DFT results

Within DFT-LDA, Hf4C3N (No. 65) (remark: doubtful: it includes the strain energy of another functional's geometry) is found to have an enthalpy of formation of -1.4 eV/atom.
Within r2SCAN meta-GGA, In6CN2 (No. 12) is found to have a computed band gap Eg of 0.0 eV.
Within DFT-LDA, B2 VRu (No. 221) is found to have an electronic density of states near the Fermi level (within about 0.2 eV) of 1.557 states/eV per atom, a mean magnitude of the group velocity on the Fermi surface of 3.130 10⁵ m/s, a VRH shear modulus G of 87.42 GPa, an aggregate Young's modulus Y (VRH) of 238.3 GPa, a C11 of 370.2 GPa and a C12 of 249.0 GPa.
Sr2CaSn3O9 (Pm) was studied in MACE-MPA-0 (machine-learned potential), where its enthalpy of formation equals -2.4 eV/atom.
KUCuSe3 (No. 63) was studied in MACE-MPA-0 (machine-learned potential), where its enthalpy of formation equals -1.1 eV/atom.
Within DFT (PBEsol), RbNaPb2Sb2 (P3m1) is found to have a C44 of 12.39 GPa, a polycrystalline Poisson's ratio ν (Hill average) of 0.281, an isotropic aggregate VP of 2.430 km s⁻¹, a polycrystalline shear wave velocity of 1.340 km s⁻¹ and an elastic-constant Debye temperature TD of 135.1 K.
Within rev-vdW-DF2, W2N3Br3 (No. 6) is found to have a mean atomic volume of 19 A^3/atom.
Within PET-MAD-S 1.6 (machine-learned potential), Al5As2Sb3 (No. 160) is found to have a lowest q = 0 optical phonon frequency ν_opt (minus sign if imaginary) of 40.82 cm⁻¹.
Within DFT (PBEsol), La4PTe3 (Cmmm) is found to have a mean atomic volume of 31 A^3/atom.
Within vdW-DF2, La2FeGaC (No. 123) is found to have an enthalpy of formation of -0.4 eV/atom.
Within r2SCAN meta-GGA, C10Cl4N4S4 (No. 14) is found to have a computed lowest direct bandgap of 1.880 eV.
Within PET-OMat-S (machine-learned potential), Cr4Zn2CAs (P-3m1) is found to have a C44 of 79.62 GPa, a polycrystalline Poisson's ratio ν (Hill average) of 0.340, an isotropic aggregate VP of 6.057 km s⁻¹, a polycrystalline shear wave velocity of 2.982 km s⁻¹ and an elastic-constant Debye temperature TD of 431.8 K.
Within r2SCAN meta-GGA, Zn4SSe3 (No. 38) is found to have a computed band gap Eg of 1.9 eV.
Within DFT (PBEsol), Co7Pd (No. 187) (+1% (10-10) biaxial strain) is found to have a net spin moment of 1.5 μB per atom.
Pt7Pb (No. 225) (-2% (110) biaxial strain) was studied in SevenNet-0 (machine-learned potential), where its strain energy equals 6.665 meV/atom and its mean in-plane stress (negative in compression) equals -3.420 GPa.
Ta2MoSiC4 (P3m1) was studied in DFT (PBEsol), where its mean atomic volume equals 13 A^3/atom.
Within r2SCAN meta-GGA, vacancy-ordered double perovskite Rb2SeBr6 (No. 225) (remark: doubtful) is found to have a directional harmonic mean hole mass ⟨1/mh*⟩⁻¹ of 1.124 m₀.
CuGa2SbS2 (No. 119) was studied in r2SCAN meta-GGA, where its mass per unit volume equals 4.914 g/cc, its mean NN distance equals 2.387 angstrom, its a-axis length equals 3.996 angstrom and its avg. NN distance at the Sb site (4 neighbors) equals 2.574 angstrom.
Within r²SCAN+D3(BJ), SnV2S2Se4 (No. 12) is found to have a mass per unit volume of 5.385 g/cc, a mean NN distance of 2.463 angstrom, an a-axis length of 12.03 angstrom, a b lattice parameter of 3.137 angstrom, a cell length c of 10.32 angstrom and an angle between the a and c axes of the conventional cell of 107.9 °.
Within r²SCAN+D3(BJ), C7H5Br2NO2 (P-1) (at 1 GPa) is found to have a computed band gap Eg of 2.8 eV.
Within r2SCAN meta-GGA, Mg4CdBeS6 (No. 10) is found to have a directional harmonic mean hole mass ⟨1/mh*⟩⁻¹ of 0.705 m₀.
carbon dioxide (No. 136) was studied in r²SCAN+rVV10+SOC, where its average electron effective mass equals 0.70 m₀.
Within PET-OMat-S (machine-learned potential), Ni7Mg (Fm-3m) (-1% biaxial strain in the (001) plane) is found to have a strain energy of 1.457 meV/atom and a mean in-plane stress (negative in compression) of -2.121 GPa.
In2Au4BiSb (No. 38) was studied in vdW-DF2, where its electronic density of states near the Fermi level (within about 0.4 eV) equals 0.396 states/eV per atom.